DFT results

With HSE06, we obtain for CdZn2In2O6 (R3m) (at 10 GPa) a change in volume of -5.952 %.

Calculations on Al5AsSb4 (R3m) (at 0.5 GPa) with r2SCAN yield a change in volume of -0.835 %.

With r2SCAN, we obtain for TiSiC$_{2}$ (P$\bar{4}$m2, #115) (at 3 GPa) a change in volume of -1.510 %.

With r2SCAN, we obtain for CdZn$_{5}$S$_{4}$Se$_{2}$ (P3m1, #156) (at 0.5 GPa) a change in volume of -0.697 %.

Calculations on PtN$_{2}$O$_{2}$ (R$\bar{3}$m, #166) (at 2 GPa) with HSE06+D3 yield a change in volume of -6.190 %.

With r2SCAN, we obtain for LuScTi$_{4}$Co$_{6}$ (I4/mmm, #139) (at 2.5 GPa) a change in volume of -1.754 %.

Calculations on CdMg$_{2}$S$_{2}$Se (R3m, #160) (at 8 GPa) with HSE06 yield a change in volume of -10.87 %.

With r2SCAN, we obtain for CaIn$_{2}$TiO$_{6}$ (R3, #146) (at 6 GPa) a change in volume of -3.397 %.

With HSE06+D3, we obtain for CS$_{14}$ (R$\bar{3}$m, #166) (at 1.5 GPa) a change in volume of -14.07 %.

With r2SCAN+D3(BJ), we obtain for InAl$_{3}$Se$_{4}$ (P6$_{3}$mc, #186) (at 4.5 GPa) a change in volume of -10.11 %.

With r2SCAN, we obtain for Sn$_{2}$SiGe$_{2}$ (R3m, #160) (at 4 GPa) a change in volume of -5.904 %.

With r2SCAN+D3(BJ), we obtain for AsF3 (Pna21) (at 4.5 GPa) (remark: doubtful) a change in volume of -16.45 %.

With r2SCAN, we obtain for ScAlN$_{2}$ (P$\bar{4}$m2, #115) (at 2 GPa) a change in volume of -1.117 %.

Calculations on Mg5CdPt4Au2 (I4/mmm) (at 15 GPa) with r2SCAN yield a change in volume of -9.285 %.

Calculations on Ga$_{2}$TeS (R3m, #160) (at 4 GPa) with r2SCAN+D3(BJ) yield a change in volume of -9.174 %.

With r2SCAN, we obtain for CaGeTe$_{2}$ (R$\bar{3}$m, #166) (at 4 GPa) a change in volume of -7.338 %.